With PBEsol, we obtain for A15 Nb3Te a density of electronic states g(E) within roughly 0.4 eV on either side of the Fermi level of 0.522 states/eV per atom.

With PBEsol, we obtain for the (110) face of CrFeSiV (space group F-43m) (6.0 Å film) a total magnetic moment per atom of 0.50 μB/atom.

With N12-SX, we obtain for the (010) surface of Mg2CdSe3 (space group Cc) (6.3 Å film) a calculated direct band gap of 3.289 eV.

Calculations on the (110) face of AgPdZn2 (space group Fm-3m) (4.3 Å film) with PBEsol (remark: doubtful) yield a density of electronic states g(E) within roughly 0.2 eV on either side of the Fermi level of 0.306 states/eV per atom.

Calculations on P substituting for As (6-fold site) in La2PtAs2 (space group P63/mmc) (1 in 12) with r2SCAN+D3(BJ) yield a density of electronic states g(E) within roughly 0.4 eV on either side of the Fermi level of 0.219 states/eV per atom.

Calculations on AsGdOZn (space group P4/nmm) with LDA+U yield a total magnetic moment per atom of 1.75 μB/atom.

With PBEsol, we obtain for the (0001) face of Co2NiTa (space group R-3m) (12.3 Å film) a work function Φ of 5.07 eV.

With r2SCAN, we obtain for the (010) face of AuCdKS2 (space group P2/c) (21.4 Å film) an ionization energy of 5.07 eV.

With PBEsol, we obtain for the (100) face of Si3Sn (space group Pmmn) (6.0 Å film, hydrogen-capped) an electron affinity (EA) of 3.38 eV.

With HSE06, we obtain for CuPtSb (space group F-43m) a density of electronic states g(E) within roughly 0.2 eV on either side of the Fermi level of 0.365 states/eV per atom and a mean magnitude of the group velocity on the Fermi surface of 11.22 10⁵ m/s.

Calculations on CrPd4 (space group I4/m) with PBEsol (remark: not the ground state) yield a density of electronic states g(E) within roughly 0.4 eV on either side of the Fermi level of 1.226 states/eV per atom, a spin polarisation near the Fermi level of 42.20 %, an arithmetic mean of the Voigt and Reuss shear moduli of 63.13 GPa, an E_Hill of 170.2 GPa, a single-crystal elastic constant C11 of 258.6 GPa and a single-crystal elastic constant C12 of 139.5 GPa.

With HSE06+D3(BJ), we obtain for substitutional tellurium on the bromine site in Br3Cl3Zr2 (space group P-62m) (1 in 9) a calculated largest E_g near the Fermi energy of 0.309 eV and a calculated electronic gap between occupied and empty levels of 0.000 eV.

With r2SCAN, we obtain for a (101)-oriented film of tantalum diarsenide (TaAs2) (about 10 Å thick, with Si for the outermost As) a density of electronic states g(E) within roughly 0.2 eV on either side of the Fermi level of 0.381 states/eV per atom.

Calculations on substitutional gallium on the silicon site (next to 7 Hf, 1 Ni and 1 Si) in Hf3NiSi3 (space group C2/m) (1 in 18) with PBEsol yield a density of electronic states g(E) within roughly 0.4 eV on either side of the Fermi level of 0.456 states/eV per atom.

Calculations on PdPt3 (space group P6_3/mmc) with PBEsol yield a bulk modulus B_0 of 264 GPa.

With HSE06, we obtain for InGa3Al2P6 (space group C2) a calculated largest E_g near the Fermi energy of 2.253 eV and a calculated electronic gap between occupied and empty levels of 2.253 eV.

With PBEsol, we obtain for a neutral hydrogen interstitial in Al4TaTi3 (space group C2/m) (32-atom cell, from the pure elements) a ΔE_f of -0.16 eV.

Calculations on CNi2 (space group I4/mcm) with HSE06 (remark: doubtful) yield a density of electronic states g(E) within roughly 0.4 eV on either side of the Fermi level of 0.191 states/eV per atom.

Calculations on substitutional bismuth on the titanium site in MgO8Ta2Ti (space group C2) (1 in 4) with r2SCAN yield a substitution energy of 8.23 eV.

With SG4, we obtain for the (11-20) face of AsGaSZn (space group R3m) (17.6 Å film) a calculated direct band gap of 1.280 eV.

Calculations on MgNbZn2 (space group P4/mmm) with HSE06 (remark: doubtful: it includes the strain energy of another functional's geometry) yield a formation energy from the elements of -0.07 eV per atom.

With LDA+SOC, we obtain for the (100) face of K2O4OsRb (space group I-4m2) (6.3 Å film) an electron affinity (EA) of 3.13 eV.

Calculations on the (311) face of L12 Ir3Ti (3.5 Å film) with HSE06 yield a work function Φ of 4.63 eV.

With HSE06, we obtain for the (10-10) face of GdKTe2 (space group R-3m) (7.7 Å film) a maximum atom-resolved spin moment of 7.084 μ_B.